First-principles data

Formula; System; Method; Remark; Result
clean Si(100)-p(2×2) surface with asymmetric dimers; Cl atom (bonded to In) of intact adsorbed InCl3, at a coverage of 0.85/nm²; HSE06 ΔSCF on r2SCAN+rVV10 geometries; "not checked against measurements; partly dissociated, with a bond stretched by over 18%; at best metastable, as a reacted form is lower; a charge-transfer final state, so the main line may lie higher"; Cl 2p3/2 core-electron binding energy shift (ΔCEBE) relative to Cl bound to In in an isolated InCl3 molecule -3.04 eV
bare RuAl(110); Cl atom (bonded to Ru of the surface) of intact adsorbed SOCl2, coverage 1.00 per nm²; RPBE ΔSCF on r2SCAN+rVV10 geometries; "not checked against measurements; partly dissociated, with a bond stretched by over 18%; at best metastable, as a reacted form is lower"; ΔBE(Cl 2p3/2) vs. Cl bonded to S in SOCl2(g) (adsorbate-free surface work function Φ added) -3.87 eV